Calculated properties

crystal & system & theory & remark & result \\
\hline
O-deficient site (V_O) with added H close to the a-La₂O₃/a-SiO₂ interface & 1.6 Å into the amorphous SiO2 from interface 1 & r2SCAN & one site in one model; a metastable level in HSE06; the passivant doesn't stay bonded at the defect; its depth differs with its charge; the same calculation in HSE06 missed its lab check & (+1/0) charge transition level above the a-La₂O₃ VBM 3.57 eV \\
missing O atom near the interface of amorphous La₂O₃ with amorphous HfO₂ & 4.1 Å into the amorphous HfO2 from interface 2, at a site bonded to 3 Hf & TASK & one site in one model; a metastable level in HSE06; the glass itself may hold the carrier; the same calculation in HSE06 missed its lab check & (0/-1) charge transition level above the a-La₂O₃ VBM 3.89 eV \\